DFT results

1. Si2GeN4 (P21/m), -1.2% biaxial strain in the (100) plane: DFT (PBEsol) maximum first-shell bond length around silicon 1.741 Å, perpendicular strain ε⊥ along the (100) normal 0.922 %
2. Li3TaSe2Te2 (F-43m): RPBE (remark: doubtful: it includes the strain energy of another functional's geometry) ΔHf -0.88 eV atom⁻¹
3. Zr3TiS8 (Amm2), at 4.5 GPa: DFT (PBE) maximum first-shell bond length around titanium 2.795 Å, volume strain εV -4.471 %
4. trigonal TiPt2Se6 (P-3m1, #164): GFN1-xTB (tight binding) D(E) averaged from about 0.2 eV below to about 0.2 eV above EF 0.887 states/eV per atom